Computed values

Compound; System; Theory; Remark; Distance from the moved O to the nearest O (after relaxation) [Å]; Distance from the moved O to the nearest N (after relaxation) [Å]
MFM capacitor at V = 0 (film: Pca21 Hf₀.₅Zr₀.₅O₂ (001), both electrodes: TiN (111) with Ti termination); 8 cation planes thick, ordered alloy, rock-salt TiN strained to fit the film, abrupt single-domain model, polarization counted from cubic fluorite, polarized from bottom to top, with one O moved from the film's outermost layer into the electrode at the bottom interface, one per 79 Å², neutral cell; r2SCAN+rVV10; "not checked against measurements; an electrode reconstructed; the vacancy moved or changed its form; the defect is spread over several sites; the film became distorted at an interface"; 2.83; 2.95